According to r2SCAN+rVV10, a neutral Mn-on-Sb antisite defect (Mn_{Sb}) in MnLiSb in P4/nmm, No. 129 (24-atom cell, from the pure elements) has an E_form of 4.39 eV. At the HSE06 level, a neutral Cd-on-Te antisite (site 1 of 2) in Cd5S3Te2 in Cm (30-atom cell, from the pure elements) shows an E_form of 3.03 eV. At the r²SCAN level, a neutral Pt-on-Si antisite defect (Pt_{Si}) in Pt4CaSi2 in P42/mnm, No. 136 (28-atom cell, from the pure elements) shows an E_form of 1.80 eV. According to BEEF-vdW, a neutral Se-on-Ge antisite (next to 1 S) in Ge6SSeTe4 in Pm (24-atom cell, from the pure elements) (remark: doubtful: it includes the strain energy of another functional's geometry) has an E_form of 0.86 eV. At the SOGGA level, a neutral Al monovacancy (V_{Al}) (site 2 of 5) in Al12Ga3Zn in P4/mmm, No. 123 (32-atom cell, from the pure elements) (remark: doubtful: it includes the strain energy of another functional's geometry) shows an E_form of 0.40 eV. At the HSE06 level, a neutral Ge vacancy (next to 3 Ge and 1 Sn) in Sn2Ge3 in Cm (30-atom cell, Sn-rich) (remark: doubtful: it includes the strain energy of another functional's geometry) shows an E_form of 1.54 eV. At the HSE06 level, neutral interstitial H (H_{i}) in In2RbCsO2 in Cm, No. 8 (36-atom cell, from the pure elements) (remark: doubtful: it includes the strain energy of another functional's geometry) shows an E_form of 0.73 eV. According to SevenNet-l3i5 (machine-learned potential), a neutral Fe monovacancy (V_{Fe}) (site 4 of 4) in CoFe15 in Pm-3m, No. 221 (32-atom cell, Fe-rich) has an E_form of 1.40 eV. At the PBEsol level, a neutral Ag vacancy in Rb2AgBr3 in Pnma (48-atom cell, from the pure elements) shows an E_form of 1.28 eV. According to r²SCAN, a neutral In monovacancy (V_{In}) in InNbMg2 in P4/mmm, No. 123 (32-atom cell, from the pure elements) has an E_form of 2.93 eV. According to r²SCAN, a neutral Ga-on-P antisite defect (Ga_{P}) (next to 2 B) in GaInBP3 in Imm2, No. 44 (30-atom cell, from the pure elements) has an E_form of 0.73 eV. According to HSE06, a neutral Ge-on-Sn antisite defect (Ge_{Sn}) (next to 3 Ge and 1 Sn) in Sn3Ge2Si2 in P1, No. 1 (28-atom cell, from the pure elements) (remark: doubtful: it includes the strain energy of another functional's geometry) has an E_form of -0.02 eV.